Hf2ZrS3Se3, 2D sheet, uniaxially strained by +1% along a shortest lattice vector / GGA-PBE / EA: 5.1 eV
indium(I) iodide, 2D sheet / r²SCAN / EA: 2.5 eV
InGaS2, sheet / HSEsol (remark: doubtful) / EA: 4.2 eV
GeInSbSe4, sheet / rev-vdW-DF2 / EA: 5.1 eV
gallium(II) telluride, 2D sheet / r2SCAN+D3(BJ) / EA: 3.7 eV
SnPtS2Se2, sheet, +1.6% biaxial strain in its plane / GGA-PBE / EA: 4.8 eV
tin(II) selenide, 2D sheet / HSE / EA: 3.2 eV
vanadium(III) oxide chloride, 2D sheet, strained -2% along both in-plane axes / HSE (remark: doubtful: this k-mesh is coarse for a metal) / EA: 4.7 eV